Simulation summary

## Ti2V2Co (I4/mmm)
r2SCAN+rVV10 results
modulus of elasticity in shear: 65 GPa
modulus of elasticity in tension: 173 GPa

## Ba2MnRuO6 (R-3m)
HSE06 results
theoretical smallest direct gap: 1.67 eV
density: 6.58 g/cm^3
decomposition energy (negative if stable): 9 meV per atom

## MgPt7Si2 (I4/mmm), (116) surface
r2SCAN results
O adsorption energy (r2SCAN): 0.49 eV
adsorption energy of OH calculated with the r²SCAN functional: -0.33 eV
ΔE(O*) − ΔE(OH*) computed with r2SCAN: 0.82 eV

## calcium monoaluminate (P21/m), (1 0 1) surface
r2SCAN+rVV10 results
specific surface energy: 1.39 J/m²

## Pd2Te (Pnma), (210) surface
r2SCAN results
remark: on (210), next to Pd
r²SCAN barrier height ΔE‡ for dissociating adsorbed H2S: 0.67 eV
r2SCAN H2S(g) dissociative chemisorption barrier: 0.30 eV
H2S dissociated-state energy with the fragments next to each other (r2SCAN meta-GGA): 0.07 eV
H2S dissociation TS energy (r2SCAN): 0.296 eV

## Ba4OF6 (P42/nmc)
r2SCAN+rVV10 results
theoretical energy gap: 3.86 eV

## PrAg2Al3 (P6/mmm)
r2SCAN results
remark: 4f moments left out
magnetization M: 0.00 μ_B/atom

## Y6MoO12 (R-3), vanadium substitutional on molybdenum
the study of a defect (r2SCAN, against HSE06's band edges) results
mid-gap defect formation energy in the most favourable chemical-potential limit: 1.73 eV
ΔHf of the defect at EF = E_VBM + Eg/2 on its energetically preferred site, in its most favorable growth limit: 1.73 eV

## VFe3Ni12 (P4/mmm)
r2SCAN results
remark: the magnetic order is undecided
largest atomic magnetic moment: 3.24 μB
magnetization: 0.00 T
abs((N_↑ − N_↓)/(N_↑ + N_↓)) at EF: 0.00 %
min(E_non-FM) − EFM: -2 meV per magnetic atom

## Sc6In2O (Fm-3m), (3 1 1) surface
r2SCAN results
WF: 3.47 eV

## Tb3NS3 (Pnma)
derived from HSE06, and from the study of doping limits (r2SCAN, against HSE06's band edges) results
separation of the n-type and p-type Fermi-level pinning energies: 1.95 eV

## PbMgO3 (R-3)
HSE06 results
theoretical energy gap: 2.54 eV

## CrSiTe3 (R-3)
r2SCAN+rVV10 results
ΔHf: -0.33 eV per atom

## Y4Zr3O12 (P-1)
r2SCAN results
K0: 169 GPa

## Ta3B4 (Immm), (150) surface
r2SCAN results
WF: 4.59 eV

## YSc2O4 (Pm)
r2SCAN results
volume per atom: 11.6 Å³ per atom